First-principles data

1. zincblende GaP (space group F-43m): RPBE E_form -0.43 eV atom⁻¹ [measured: formation enthalpy -24 kcal/mol, or -0.52 eV/atom (298 K)]
2. Hf2Au (space group I4/mmm): HSE06, corrected for spin-orbit coupling E_form -0.47 eV atom⁻¹